{"formula": "Ti5GeC2N2", "sg": "R-3m, No. 166", "xc": "r2SCAN", "formation energy per atom [eV/atom]": -1.32}
{"formula": "NbSe (niobium monoselenide)", "sg": "I41md, No. 109", "xc": "r²SCAN+rVV10", "formation energy per atom [eV/atom]": -0.72}
{"formula": "Zn19S18", "sg": "P-4m2", "xc": "r2SCAN", "formation energy per atom [eV/atom]": -0.93}
{"formula": "Al4Zr3Ta3N12", "sg": "R-3m, No. 166", "xc": "r2SCAN", "formation energy per atom [eV/atom]": -1.42}
{"formula": "Sn2TaF9", "sg": "P213, No. 198", "xc": "r²SCAN+rVV10", "formation energy per atom [eV/atom]": -2.98}
{"formula": "Rh3Ge2", "sg": "P-3m1, No. 164", "xc": "r2SCAN", "formation energy per atom [eV/atom]": -0.52}
{"formula": "Ba23Sr6CuO30", "sg": "P1, No. 1", "xc": "PBE0", "formation energy per atom [eV/atom]": -2.53}
{"formula": "CuZn7Ta16O48", "sg": "C2/m, No. 12", "xc": "r²SCANh", "formation energy per atom [eV/atom]": -2.78}
{"formula": "YFe24Ni23", "sg": "Fmmm, No. 69", "xc": "PBEsol", "formation energy per atom [eV/atom]": 0.00}
{"formula": "CsNa2Ba2H5Br2", "sg": "I4/mmm", "xc": "r2SCAN", "formation energy per atom [eV/atom]": -0.98}
{"formula": "CsSi3P2", "sg": "Amm2, No. 38", "xc": "r²SCAN+rVV10", "formation energy per atom [eV/atom]": -0.28}
{"formula": "In3Hf6N4", "sg": "P-6m2, No. 187", "xc": "r2SCAN", "formation energy per atom [eV/atom]": -1.15}
{"formula": "GeTeSe", "sg": "I212121, No. 24", "xc": "r²SCAN+rVV10", "formation energy per atom [eV/atom]": -0.15}
{"formula": "Rh2AlGe", "sg": "P4/mmm", "xc": "r2SCAN", "formation energy per atom [eV/atom]": -0.68}
{"formula": "Sr2Hf3N5", "sg": "R-3m, No. 166", "xc": "r2SCAN", "formation energy per atom [eV/atom]": -1.67}
{"formula": "NaTa7Nb2C9", "sg": "P2/m", "xc": "r2SCAN", "formation energy per atom [eV/atom]": -0.55}